DFT results

| Crystal | Symmetry | System | Method | Remark | Result |
|---|---|---|---|---|---|
| amorphous Co2Si | - | melt-quenched, begun with parallel moments, atoms at rest | LDA + Kubo-Greenwood on PBEsol geometries | the same calculation in PBEsol missed its lab check on glasses; a learned potential made the glass | spin-up residual resistivity, up being parallel to the initial moments 280 μΩ·cm; residual resistivity of the spin channel antiparallel to the starting moments 340 μΩ·cm |
| CoAl | Pm-3m | randomly placed interstitial O atoms, 6.1 per 100 lattice sites, begun with parallel moments, atoms at rest, averaged over directions | LDA + Kubo-Greenwood on PBEsol geometries | not checked against measurements; the interstitials may not be on their most stable site; another site could change it twofold or more; not fully relaxed | residual electrical resistivity of the up-spin subband alone (initial moments taken as spin up) 330 μΩ·cm; spin-down residual resistivity (spin antiparallel to the initial moments) 330 μΩ·cm |